Calculated properties

According to r2SCAN meta-GGA, Hf3Cu4Si2 (hafnium copper silicide) [P-62m, No. 189] has a rms displacement at 298 K (Hf, c) of 0.064 Å, a rms displacement at 298 K (Hf, perpendicular to c) of 0.064 Å, a rms displacement at 298 K (Cu, c) of 0.077 Å, a rms displacement at 298 K (Cu, perpendicular to c) of 0.073 Å, a rms displacement at 298 K (Si, c) of 0.061 Å and a rms displacement at 298 K (Si, perpendicular to c) of 0.067 Å.
According to r²SCAN+rVV10, CuInSiTe4 [I-4, No. 82] has a rms displacement at 298 K (Te, c) of 0.119 Å and a rms displacement at 298 K (Te, perpendicular to c) of 0.115 Å.
According to r2SCAN meta-GGA, Sr3AlN3 (strontium aluminum nitride) [P63/m, No. 176] has a rms displacement at 298 K (Sr, c) of 0.085 Å, a rms displacement at 298 K (Sr, perpendicular to c) of 0.089 Å, a rms displacement at 298 K (Al, c) of 0.078 Å, a rms displacement at 298 K (Al, perpendicular to c) of 0.080 Å, a rms displacement at 298 K (N, c) of 0.098 Å and a rms displacement at 298 K (N, perpendicular to c) of 0.090 Å.
At the r²SCAN+rVV10 level, Y2TeSe2 [Immm, No. 71] shows a rms displacement at 298 K (Y, a) of 0.088 Å, a rms displacement at 298 K (Y, b) of 0.091 Å, a rms displacement at 298 K (Y, c) of 0.107 Å, a rms displacement at 298 K (Te, a) of 0.085 Å, a rms displacement at 298 K (Te, b) of 0.256 Å and a rms displacement at 298 K (Te, c) of 0.094 Å.
At the r2SCAN meta-GGA level, Gd5In3O [I4/mcm] shows a rms displacement at 298 K (Gd, c) of 0.107 Å, a rms displacement at 298 K (Gd, perpendicular to c) of 0.097 Å, a rms displacement at 298 K (In, c) of 0.102 Å, a rms displacement at 298 K (In, perpendicular to c) of 0.095 Å, a rms displacement at 298 K (O, c) of 0.091 Å and a rms displacement at 298 K (O, perpendicular to c) of 0.097 Å.
According to r2SCAN meta-GGA, Be2TeSe [I-42d] has a rms displacement at 298 K (Be, c) of 0.095 Å, a rms displacement at 298 K (Be, perpendicular to c) of 0.095 Å, a rms displacement at 298 K (Te, c) of 0.077 Å, a rms displacement at 298 K (Te, perpendicular to c) of 0.077 Å, a rms displacement at 298 K (Se, c) of 0.077 Å and a rms displacement at 298 K (Se, perpendicular to c) of 0.078 Å.
According to r²SCAN+rVV10, Ba4In2Te2S5 [P4/mbm, No. 127] has a rms displacement at 298 K (Ba, c) of 0.106 Å, a rms displacement at 298 K (Ba, perpendicular to c) of 0.107 Å, a rms displacement at 298 K (In, c) of 0.089 Å, a rms displacement at 298 K (In, perpendicular to c) of 0.112 Å, a rms displacement at 298 K (Te, c) of 0.110 Å and a rms displacement at 298 K (Te, perpendicular to c) of 0.112 Å.
At the r2SCAN meta-GGA level, Sr2PdHfO6 [P21/c] shows a rms displacement at 298 K (Hf, a) of 0.054 Å, a rms displacement at 298 K (Hf, b) of 0.054 Å, a rms displacement at 298 K (Hf, c) of 0.055 Å, a rms displacement at 298 K (O, a) of 0.084 Å, a rms displacement at 298 K (O, b) of 0.090 Å and a rms displacement at 298 K (O, c) of 0.086 Å.
According to r2SCAN meta-GGA, Ba2MgC6O6N6 [R-3] has a rms displacement at 298 K (O, c) of 0.117 Å, a rms displacement at 298 K (O, perpendicular to c) of 0.085 Å, a rms displacement at 298 K (N, c) of 0.124 Å and a rms displacement at 298 K (N, perpendicular to c) of 0.078 Å.
At the r²SCAN+U level, melilite Sr2CoGe2O7 shows a rms displacement at 298 K (Sr, c) of 0.094 Å, a rms displacement at 298 K (Sr, perpendicular to c) of 0.105 Å, a rms displacement at 298 K (Co, c) of 0.096 Å, a rms displacement at 298 K (Co, perpendicular to c) of 0.085 Å, a rms displacement at 298 K (Ge, c) of 0.074 Å and a rms displacement at 298 K (Ge, perpendicular to c) of 0.082 Å.
According to r2SCAN meta-GGA, A-type Gd2O3 has a rms displacement at 298 K (Gd, c) of 0.070 Å, a rms displacement at 298 K (Gd, perpendicular to c) of 0.072 Å, a rms displacement at 298 K (O, c) of 0.089 Å and a rms displacement at 298 K (O, perpendicular to c) of 0.089 Å.
According to r2SCAN meta-GGA, Na2MgSn [P63/mmc] has a rms displacement at 298 K (Na, c) of 0.147 Å, a rms displacement at 298 K (Na, perpendicular to c) of 0.162 Å, a rms displacement at 298 K (Mg, c) of 0.164 Å, a rms displacement at 298 K (Mg, perpendicular to c) of 0.112 Å, a rms displacement at 298 K (Sn, c) of 0.123 Å and a rms displacement at 298 K (Sn, perpendicular to c) of 0.102 Å.
At the r2SCAN meta-GGA level, Ag2MgF8 (silver magnesium fluoride) [P21/c, No. 14] shows a rms displacement at 298 K (F, a) of 0.129 Å, a rms displacement at 298 K (F, b) of 0.152 Å and a rms displacement at 298 K (F, c) of 0.125 Å.
At the r2SCAN meta-GGA level, LiLa2HO3 [Immm] shows a rms displacement at 298 K (Li, a) of 0.086 Å, a rms displacement at 298 K (Li, b) of 0.078 Å, a rms displacement at 298 K (Li, c) of 0.200 Å, a rms displacement at 298 K (La, a) of 0.069 Å, a rms displacement at 298 K (La, b) of 0.075 Å and a rms displacement at 298 K (La, c) of 0.062 Å.
According to r²SCAN+rVV10, ZnN4H8Cl2 [C2/m, No. 12] has a rms displacement at 298 K (H, a) of 0.204 Å, a rms displacement at 298 K (H, b) of 0.200 Å, a rms displacement at 298 K (H, c) of 0.175 Å, a rms displacement at 298 K (Cl, a) of 0.118 Å, a rms displacement at 298 K (Cl, b) of 0.139 Å and a rms displacement at 298 K (Cl, c) of 0.131 Å.
According to r²SCAN+rVV10, BaCu2Te2 [Pnma] has a rms displacement at 298 K (Te, a) of 0.106 Å, a rms displacement at 298 K (Te, b) of 0.103 Å and a rms displacement at 298 K (Te, c) of 0.096 Å.
According to r2SCAN meta-GGA, Sr2YCu2GaO7 [Ima2, No. 46] has a rms displacement at 298 K (O, a) of 0.093 Å, a rms displacement at 298 K (O, b) of 0.089 Å and a rms displacement at 298 K (O, c) of 0.087 Å.
According to r²SCAN+rVV10, Sr5CaS6 (strontium calcium sulfide) [C2/m, No. 12] has a rms displacement at 298 K (Sr, a) of 0.090 Å, a rms displacement at 298 K (Sr, b) of 0.090 Å, a rms displacement at 298 K (Sr, c) of 0.090 Å, a rms displacement at 298 K (Ca, a) of 0.096 Å, a rms displacement at 298 K (Ca, b) of 0.096 Å and a rms displacement at 298 K (Ca, c) of 0.096 Å.
According to r2SCAN meta-GGA, Mg2Co3CrS8 (magnesium cobalt chromium sulfide) [R-3m, No. 166] has a rms displacement at 298 K (Mg, c) of 0.090 Å, a rms displacement at 298 K (Mg, perpendicular to c) of 0.088 Å, a rms displacement at 298 K (Co, c) of 0.071 Å, a rms displacement at 298 K (Co, perpendicular to c) of 0.067 Å, a rms displacement at 298 K (Cr, c) of 0.072 Å and a rms displacement at 298 K (Cr, perpendicular to c) of 0.077 Å.
According to r²SCAN+rVV10, AgF2 (silver fluoride) [Pbcn, No. 60] has a rms displacement at 298 K (Ag, a) of 0.114 Å, a rms displacement at 298 K (Ag, b) of 0.110 Å, a rms displacement at 298 K (Ag, c) of 0.086 Å, a rms displacement at 298 K (F, a) of 0.139 Å, a rms displacement at 298 K (F, b) of 0.133 Å and a rms displacement at 298 K (F, c) of 0.115 Å.
According to r2SCAN meta-GGA, BiB2O4(OH) [P31, No. 144] has a rms displacement at 298 K (Bi, c) of 0.096 Å, a rms displacement at 298 K (Bi, perpendicular to c) of 0.089 Å, a rms displacement at 298 K (H, c) of 0.154 Å, a rms displacement at 298 K (H, perpendicular to c) of 0.149 Å, a rms displacement at 298 K (B, c) of 0.079 Å and a rms displacement at 298 K (B, perpendicular to c) of 0.075 Å.
At the r²SCAN+rVV10 level, RbAgZrSeS2 [P21/m, No. 11] shows a rms displacement at 298 K (Zr, a) of 0.106 Å, a rms displacement at 298 K (Zr, b) of 0.083 Å, a rms displacement at 298 K (Zr, c) of 0.100 Å, a rms displacement at 298 K (Se, a) of 0.123 Å, a rms displacement at 298 K (Se, b) of 0.109 Å and a rms displacement at 298 K (Se, c) of 0.101 Å.
At the r²SCAN+rVV10 level, Ba2SnSb2 [Cmc21] shows a rms displacement at 298 K (Ba, a) of 0.124 Å, a rms displacement at 298 K (Ba, b) of 0.126 Å, a rms displacement at 298 K (Ba, c) of 0.124 Å, a rms displacement at 298 K (Sn, a) of 0.115 Å, a rms displacement at 298 K (Sn, b) of 0.124 Å and a rms displacement at 298 K (Sn, c) of 0.126 Å.
At the r²SCAN+rVV10 level, C6H6CuN2O4 [C2/c] shows a rms displacement at 298 K (H, a) of 0.221 Å, a rms displacement at 298 K (H, b) of 0.179 Å and a rms displacement at 298 K (H, c) of 0.242 Å.
According to r2SCAN meta-GGA, ScPtSi (scandium platinum silicide) [Pnma, No. 62] has a rms displacement at 298 K (Si, a) of 0.087 Å, a rms displacement at 298 K (Si, b) of 0.067 Å and a rms displacement at 298 K (Si, c) of 0.069 Å.
At the r2SCAN meta-GGA level, Cu3TaSe3S [R3m, No. 160] shows a rms displacement at 298 K (S, c) of 0.091 Å and a rms displacement at 298 K (S, perpendicular to c) of 0.105 Å.
According to r²SCAN+U, CaV2O5 (calcium vanadium oxide) [Pmmn, No. 59] has a rms displacement at 298 K (Ca, a) of 0.075 Å, a rms displacement at 298 K (Ca, b) of 0.093 Å, a rms displacement at 298 K (Ca, c) of 0.085 Å, a rms displacement at 298 K (V, a) of 0.063 Å, a rms displacement at 298 K (V, b) of 0.060 Å and a rms displacement at 298 K (V, c) of 0.076 Å.
According to r²SCAN+U, ZnNiF4 (zinc nickel fluoride) [P-1, No. 2] has a rms displacement at 298 K (Zn, a) of 0.091 Å, a rms displacement at 298 K (Zn, b) of 0.096 Å, a rms displacement at 298 K (Zn, c) of 0.083 Å, a rms displacement at 298 K (Ni, a) of 0.084 Å, a rms displacement at 298 K (Ni, b) of 0.094 Å and a rms displacement at 298 K (Ni, c) of 0.081 Å.
At the r2SCAN meta-GGA level, TlCu2O2 (thallium copper oxide) [Imma, No. 74] shows a rms displacement at 298 K (O, a) of 0.138 Å, a rms displacement at 298 K (O, b) of 0.109 Å and a rms displacement at 298 K (O, c) of 0.119 Å.
At the r²SCAN+rVV10 level, Tl2B2Se7 [C2/c] shows a rms displacement at 298 K (Se, a) of 0.155 Å, a rms displacement at 298 K (Se, b) of 0.157 Å and a rms displacement at 298 K (Se, c) of 0.153 Å.
According to r2SCAN meta-GGA, aragonite-type LaBO3 has a rms displacement at 298 K (La, a) of 0.073 Å, a rms displacement at 298 K (La, b) of 0.070 Å, a rms displacement at 298 K (La, c) of 0.069 Å, a rms displacement at 298 K (B, a) of 0.079 Å, a rms displacement at 298 K (B, b) of 0.072 Å and a rms displacement at 298 K (B, c) of 0.076 Å.
According to r2SCAN meta-GGA, Ba3Si4P6 [P21/m, No. 11] has a rms displacement at 298 K (Ba, a) of 0.103 Å, a rms displacement at 298 K (Ba, b) of 0.144 Å, a rms displacement at 298 K (Ba, c) of 0.105 Å, a rms displacement at 298 K (Si, a) of 0.081 Å, a rms displacement at 298 K (Si, b) of 0.093 Å and a rms displacement at 298 K (Si, c) of 0.083 Å.